formula, space group, case, functional, remark, result
ZrMoSe3Te, P3m1, "P substituting for Se (site 3 of 3), 1 in 12", MVS, -, density of states within about 0.4 eV of the Fermi level 0.306 states/eV per atom
Ga2Al3, R-3m, "Pb substituting for Al (next to 6 Al and 6 Ga), 1 in 21", mBEEF, -, density of states within about 0.4 eV of the Fermi level 0.363 states/eV per atom
tetragonal intermetallic TiMo5Pt2, P-4m2, -, HSEsol, -, density of states within about 0.4 eV of the Fermi level 0.742 states/eV per atom
Ta6PdRhPt4, I4/mmm, -, r2SCAN, -, density of states within about 0.4 eV of the Fermi level 0.590 states/eV per atom; shear modulus (Hill average) 112.5 GPa; Young's modulus (Hill average) 294.4 GPa; energy of mixing from Ta3RhPt2 and Ta3PdPt2 in the P4/mmm structure -1.050 meV/atom; Poisson's ratio (Hill average) 0.309
orthorhombic intermetallic CaMg2Rh, Cmcm, "neutral missing Ca atom, 32-atom supercell", MGGAC, -, density of states within about 0.4 eV of the Fermi level 0.455 states/eV per atom
triclinic Cu5SbAs2Se8, P1, pair in the middle configuration, LDA, -, density of states within about 0.4 eV of the Fermi level 0.448 states/eV per atom
triclinic La6GeAs3S2, P-1, -, PBEsol, -, density of states within about 0.4 eV of the Fermi level 0.318 states/eV per atom
trigonal TiZrSe3Te, P3m1, -, rVV10, doubtful, density of states within about 0.4 eV of the Fermi level 0.327 states/eV per atom
MoPd6Zn, P4/mmm, -, HSE06, -, density of states within about 0.4 eV of the Fermi level 0.306 states/eV per atom
tetragonal molybdenum chromium platinum nitride Mo2CrPtN, P4/mmm, -, r2SCAN+rVV10, doubtful, density of states within about 0.4 eV of the Fermi level 0.725 states/eV per atom; spin polarisation near the Fermi level -0.29 %; largest spin moment on one atom 2.153 μB
tetragonal intermetallic Sc3AuIn2, P4/mmm, "Ga-on-In substitution, 1/8 substitution", PBEsol, -, density of states within about 0.4 eV of the Fermi level 0.818 states/eV per atom
tetragonal intermetallic La2RhBi4, P-4m2, "neutral La self-interstitial, 28-atom supercell", BEEF-vdW, -, density of states within about 0.4 eV of the Fermi level 0.604 states/eV per atom